G0W0 from r2SCAN gives rock salt strontia (space group Fm-3m) a calculated smallest vertical QP gap minus fundamental QP gap (G₀W₀ without e–h interaction) of 0.13 eV. G0W0 from r2SCAN gives Mo3Mg2BaO12 (space group P6_3/m) a calculated smallest vertical QP gap minus fundamental QP gap (G₀W₀ without e–h interaction) of 0.02 eV. G0W0 from r2SCAN gives AlScCs2S4 (space group C2/c) a calculated smallest vertical QP gap minus fundamental QP gap (G₀W₀ without e–h interaction) of 0.00 eV. G0W0 from r2SCAN predicts that Na2CsBO3 (space group Pmmn) has a calculated smallest vertical QP gap minus fundamental QP gap (G₀W₀ without e–h interaction) of 0.08 eV. G0W0 from r2SCAN predicts that Rb2SeO3 (space group P-3m1) has a calculated smallest vertical QP gap minus fundamental QP gap (G₀W₀ without e–h interaction) of 0.25 eV. G0W0 from r2SCAN predicts that Ba2LiNaH6 (space group Fm-3m) has a calculated smallest vertical QP gap minus fundamental QP gap (G₀W₀ without e–h interaction) of 0.00 eV. G0W0 from r2SCAN gives PbFCl-type yttrium oxychloride a calculated smallest vertical QP gap minus fundamental QP gap (G₀W₀ without e–h interaction) of 0.03 eV. G0W0 from r2SCAN predicts that potassium peroxide (space group Immm) has a calculated smallest vertical QP gap minus fundamental QP gap (G₀W₀ without e–h interaction) of 0.19 eV.